First-principles data

Calculations on antiperovskite Sr3PbO [Pm-3m] with r²SCAN yield a bulk modulus of 47 GPa.
Calculations on MgCdCo2O4 [Pm] with MACE-MPA-0 (machine-learned potential) yield a bulk modulus of 117 GPa.
With PET-OMat-S (machine-learned potential), we obtain for NaNbO2S [P4/mmm] a bulk modulus of 129 GPa.
Calculations on Ti2PdNiSi4 [Pm] with PET-OMat-S (machine-learned potential) yield a bulk modulus of 143 GPa.
Calculations on HfWNi2 [Pmmm] with SevenNet-l3i5 (machine-learned potential) (remark: doubtful: it relaxed to a cell whose proportions differ from the given one's by over 8%) yield a bulk modulus of 177 GPa.
When CeSn3 (Pm-3m) is measured, the bulk modulus is 54 GPa. With GGA-PBEsol, we obtain for CeSn3 [Pm-3m] a bulk modulus of 72 GPa.
With LDA, we obtain for Ga2CS [P3m1] a bulk modulus of 99 GPa.
Calculations on B2 MgLi with PET-OMAD-S (machine-learned potential) yield a bulk modulus of 25 GPa.
Measurements on ZrN (Fm-3m) find a bulk modulus of 248 GPa. Calculations on B1 zirconium nitride with r²SCAN yield a bulk modulus of 265 GPa.
With MACE-MPA-0 (machine-learned potential), we obtain for TaNb3As2N2 [Cm] (remark: doubtful: it relaxed to a cell whose proportions differ from the given one's by over 8%) a bulk modulus of 200 GPa.
Calculations on MnFe7 [Cmmm] with MEAM (force field) yield a bulk modulus of 169 GPa.
In the lab, CuCl (sphalerite, F-43m) shows a bulk modulus of 39.3 GPa. With GGA-PBEsol, we obtain for CuCl [Fm-3m] (remark: doubtful) a bulk modulus of 75 GPa.
With PET-OMat-S (machine-learned potential), we obtain for MgHg4Se5 [I-4m2] a bulk modulus of 42 GPa.
As measured, GeS (alpha-SnS type, Pnma) has a bulk modulus of 40.7 GPa. With r²SCAN, we obtain for cubic germanium monosulfide [Fm-3m] a bulk modulus of 70 GPa.
Calculations on Al4HfNbC5 [R3m] with MACE-MPA-0 (machine-learned potential) yield a bulk modulus of 207 GPa.
With PET-OMat-S (machine-learned potential), we obtain for SrAlSn [P-6m2] a bulk modulus of 42 GPa.
When GaP (F-43m) is measured, the bulk modulus is 88.3 GPa. With GGA-PBE, we obtain for zinc-blende gallium phosphide [F-43m] a bulk modulus of 75 GPa.
Experimentally, Nb (Im-3m) has a bulk modulus of 170.3 GPa (bcc, polycrystal, 298 K). With GGA-PBE, we obtain for niobium [Im-3m] a bulk modulus of 172 GPa.
With PBE+U, we obtain for cubic perovskite lead metastannate [Pm-3m] a bulk modulus of 146 GPa.
With PET-OMat-S (machine-learned potential), we obtain for Ru2NiSi6 [I4/mmm] a bulk modulus of 164 GPa.
With MACE-MPA-0 (machine-learned potential), we obtain for YIn2AlN4 [I4/mmm] a bulk modulus of 175 GPa.
Calculations on ZnInAlO4 [Imma] with GGA-PBEsol yield a bulk modulus of 167 GPa.
Measurements on Mn (I-43m) find a bulk modulus of 119 GPa (298 K). Calculations on manganese [Fm-3m] with r²SCAN yield a bulk modulus of 309 GPa.
Calculations on SiGe [P-6m2] with GGA-PBEsol yield a bulk modulus of 81 GPa.